Computed values

MnTi2O5 (space group C2/c) by r2SCAN → shear modulus 75 GPa, Young's modulus 197 GPa